Computed values

DFT (r2SCAN) predicts that the neutral Hg vacancy (VHg) in BeCdHgTe₃ (space group Cm) (36-atom supercell) has a mean outward shift of the defect site's first shell of neighbours of -0.232 Å and a largest shift of a host atom of 0.285 Å.